At the r²SCAN level, Zn interstitial in a-GeO2 (charge state +2, averaged over cells) (remark: not checked against measurements; a learned potential made the glass) shows a migration barrier over 10 Å from the lowest-energy site of 1.39 eV.

According to r²SCAN, Ta on Hf's site next to interstitial H in HfO2 (space group Pca21) (charge 0, C1 symmetry, atom: the defect's H, with 1 Ta, 5 O and 1 Hf as neighbours) has an Einstein frequency along the stiffest axis (all other atoms fixed) of 1829 1/cm, a second-highest vibrational wavenumber from the single-atom partial Hessian (all other atoms frozen) of 1256 1/cm and a ν̃_E (softest axis, all other atoms fixed) of 1185 1/cm.

According to r2SCAN+rVV10, a ferroelectric Pca2_1 Hf0.5Zr0.5O2(001) film sandwiched between Ti-terminated TiN(111) electrodes under short-circuit conditions (8 cation planes thick, ordered alloy, rock-salt TiN strained to fit the film, single domain, polarization counted from cubic fluorite, with Al in place of all the outermost cations and 1/2 O removed for each outermost cation at its top interface, polarized toward the top interface) (remark: not checked against measurements; an interface reacted) has an out-of-plane polarization ratio P_mid-film/P_bulk of 93 %.

According to r2SCAN+rVV10 on r2SCAN geometries, W interstitial in a-Al3O3N (cell average, taking the minimum-energy configuration from each cell) (remark: not checked against measurements; a learned potential made the glass) has a trap level E_t − E_v (4+/3+) of 1.27 eV, a trap level E_t − E_v (3+/+) of 2.22 eV and a trap level E_t − E_v (+/0) of 2.74 eV.

According to ωB97X-D3(BJ), the formation of SiH3N(CH2)(CH3) and NH3 from SiH3N(CH3)2 and NH2 via gas-phase abstraction has a R_C–H (reacting bond in reactant 1) of 1.11 Å, a Mayer bond order of the first reactant's reacting carbon–hydrogen bond of 0.96 and a Hirshfeld charge q(C) at the first reactant's reaction site of -0.06 e.

According to r²SCAN, As substituting for Si at the Σ3 (112)[1-10] symmetric tilt grain boundary in diamond-cubic Si (charge 0, one solute atom per 1.45 nm²) (remark: not checked against measurements; a carrier is delocalized, so it depends on the cell's size) has a ΔE_seg for the most stable segregation site, bulk Si substitutional reference (negative = attractive) of -0.14 eV.

According to RPBE//r2SCAN+rVV10, the etch step (*N)2(*NH)SiCl + HF(g) → (*N)(*NH)SiClF + *NH (HF breaking the Si-N back bond (to *N)) on β-Si3N4(0001) with 6.0 Cl and 6.0 NH per nm² (1.50 nm² cell) (remark: not checked against measurements) has an energy change on adsorption of the intact reactant (negative if bound) of -0.02 eV, a reaction energy ΔE_r (product relative to isolated reactants) of 0.39 eV and a reaction energy at the most favourable site found (product relative to separated reactants) of 0.28 eV.

According to r2SCAN molecular dynamics, the recoil ejection of Zr from the surface of bare monoclinic ZrO2(-111) (kick along the outward normal to the Zr atom, which has 6 Zr-O bonds to the surface and lies 0.90 Å below the highest atom, 1.33 nm² cell at 0 K, one trajectory after a recoil of 18.23 eV, the departing fragment being the kicked atoms with any ligands that hung on them, less any that have broken away) has a rise of the leaving fragment at t = 104.51 fs of 3.51 Å, a rise of the leaving fragment at t = 140.74 fs of 4.02 Å, a rise of the leaving fragment at t = 179.33 fs of 4.51 Å and a rise of the leaving fragment at t = 222.34 fs of 5.04 Å.

At the HSE level, a Cu_Y center in cubic yttrium oxide (space group No. 206) (charge +1, spin 1/2, on the Y site with 6 O at a mean 2.28 Å, about C1 symmetry, nucleus: Cu with 4 O at 1.86 to 1.91 Å, part of the defect, 3.23 Å from the atom with the most spin) (remark: transition-metal guests' couplings missed their lab check) shows a ⁶³Cu isotropic hyperfine constant of -3.88 MHz and a ⁶³Cu anisotropic hyperfine constant b (A∥ = a + 2b) of 3.25 MHz.

At the harmonic transition-state theory on r2SCAN+rVV10//rev-vdW-DF2 level, the reaction Ru(dmbd)(CO)3* → Ru(dmbd)(CO)2* + CO* on Ru(10-15) precovered with 5.9 CO per nm² (1.69 nm² cell, dmbd: 2,3-dimethylbutadiene) (remark: the same calculation in rev-vdW-DF2 missed its lab check on clean surfaces' barriers; any barrier to entering the layer is left out; no saddle, and the path may rise further; may be too fast, as any rise to the separated fragments isn't counted) shows a log10(s_r) at 300 °C, with s_r the reactive sticking coefficient without blocking by the layer of 0.0.

At the r²SCAN level, B interstitial in a-Ni55W45 (initially placed in the largest voids and relaxed, averaged over sites) (remark: a learned potential made the glass) shows a Bader effective charge of B at its stable site, positive for electron loss of -0.69 e, a Bader atomic volume of B in the relaxed resting position of 8.1 Å3, a B magnetic moment at the energy minimum of 0 μB and a shortest interatomic distance from B after relaxation of 2.00 Å.

At the ωB97M-V/SMD//B3LYP-D4 level, the transition state for cleaving the Al-N bond of the Al(OH)2(H2O)-NH2 cluster model of AlN with water in aqueous solution (3 further explicit waters, in pure water, hydrolysis; at this point: Al-N breaks) shows a Wiberg bond order (WBO) of the aluminum–nitrogen bond to the leaving group of 0.10, an IAO-derived charge of the aluminum center of 1.52 e and an IAO atomic charge on the departing N atom of -0.84 e.

According to r2SCAN-D4/SMD//B3LYP-D4, hydrolytic cleavage of the Si-P linkage of Si(OH)3-PH2 in water (cluster model of P-doped Si) (pure water, 3 explicit water molecules added, direct adduct-free alternative to the lowest pathway identified) (remark: this method missed its lab check) has an overall free-energy barrier ΔG‡ (25 °C, largest climb from the reactants or any earlier minimum) of 82.7 kJ mol⁻¹.

At the r2SCAN+rVV10 level, the In adatom defect in free-standing monolayer GaS (remark: not checked against measurements) shows a ΔH_f (neutral, Δμ_In = 0, bulk In reference) of 1.83 eV.

According to r²SCAN, a free-standing 0.94 nm thick (112) film of Al3Hf (space group I4/mmm) (D022 structure, 4 atomic layers, 300 K, current along [11-1]) (remark: not checked against measurements) has a ballistic conductance per unit width of 4.94 G₀/nm, a ballistic electrical conductance divided by cross-section area of 0.408 ×10¹⁵ S/m², a bulk-normalized ballistic conductance per area of 0.841 and a ratio of electrical conductivity to that of the bulk for a common constant relaxation time of 0.499.

At the HSE06 on r2SCAN geometries level, an O atom (bonded to 1 In, 1 Ga and 1 Zn; 3.83 Å from the defect) at an O vacancy (charge 0; the missing O was bonded to 2 In and 1 Ga; nearest metals Ga at 1.5 Å, In at 1.7 Å, In at 2.5 Å, Ga at 2.8 Å and Zn at 3.1 Å) in In-Ga-Zn oxide (amorphous, 2:3:1 metal atomic ratio) (remark: such values missed their lab check; a learned potential made the glass) shows a C_Q (e²qQ/h) of ¹⁷O of -5.62 MHz.

According to HSE, a Si vacancy near the interface of a pseudomorphic Ge layer grown on Si(001) (Δz = 3.4 Å into Si from interface 1, site with coordination 4 (all Si)) (remark: one site in one model; the defect moves or rebonds away from this site) has a net magnetic moment (spin only) in charge state -1 of 1 μB, a d_min(Si–Si) across the vacancy, q = -1 of 2.43 Å and a Hirshfeld spin moment of the Si atom carrying the most spin, charge state -1 of 0.39 μB.

According to r2SCAN+rVV10, the reaction InCH3(g) + NH2* → NH(InH(CH3))* (insertion in a surface bond) at a surface Al atom on H/AlN(0001), with the reaction site excluded from the H coverage (H adatoms at 0.75 per surface atom, one of them on an adjacent Al, 1.00 nm² cell) (remark: not checked against measurements; the surface rearranged as it relaxed) has an energy of adsorption before reaction, with negative values for bound states of -2.56 eV and a ΔE_rxn from the separated reactants to the product of -1.53 eV.

At the r2SCAN + harmonic transition-state theory level, a near-interfacial Ge DB with three back bonds to Si in a stack of SiO2 on strain-relaxed (001) Si0.75Ge0.25 (0.5 Å into the Si0.75Ge0.25 from interface 2, total charge 0, reaction: Ge• + NH3 → Ge-NH2 + H) (remark: one path at one site in one model; the bonds that change differ from those named; the released atom ends up bonded, not free; the products have a lower arrangement; only H's modes are counted; no tunnelling; not checked against measurements) shows a H/D KIE for the reverse step at 125 °C of 2.0 and a H/D KIE for the reverse step at 400 °C of 1.7.

At the rev-vdW-DF2 level, HCOOH* → CHOH* + O* on Ir(211) already carrying 1.8 × 10¹⁴ CH2CHCH2/cm² (simulation cell of 1.09 nm² in the surface plane) (remark: this method missed its lab check on clean surfaces' barriers; any barrier to entering the layer is left out) shows an apparent activation energy relative to the gas-phase reactant of -0.38 eV.

At the r2SCAN+rVV10 level, a V adatom on Al(111) shows a distance to the closest Al atom at the transition state for the easiest surface hop of 2.59 Å, a Δz from the clean surface's topmost atom, at the saddle point of the hop with the lowest activation energy of 1.96 Å and a Hirshfeld spin moment (absolute value) of the diffusing adatom at the top of the lowest hopping barrier of 3.58 μB.

At the PBEsol on r2SCAN geometries level, interstitial Zn in Ta (space group P42/mnm) (remark: not checked against measurements) shows a Zn defect formation energy (reference: elemental bulk Zn) of 2.81 eV.

At the ωB97M-V/SMD//B3LYP-D4 level, the first intermediate in the aqueous cleavage of the In-P bond of In(OH)2(H2O)-PH2 (a cluster model of InP) by HBr (3 further explicit waters, etchant at 1 mol/L, its parts already together, a path on which the metal first binds the new group; at this point: with the bond whole and a new group other than water on the metal) shows a Wiberg bond order (WBO) of the indium–phosphorus bond to the leaving group of 0.90, an IAO-derived charge of the indium center of 1.15 e, an IAO atomic charge on the departing P atom of -0.27 e and a Wiberg bond order of the new In–Br bond of 0.73.

At the HSE06 on r2SCAN geometries level, an O atom (bonded to 4 Zn at 1.94 to 2.03 Å) (the lower in coupling of 2 such) in amorphous In-Zn oxide (In:Zn = 1:5) (defect-free, quenched sample 5) (remark: such values missed their lab check; a learned potential made the glass) shows a C_Q (e²qQ/h) of ¹⁷O of -1.83 MHz.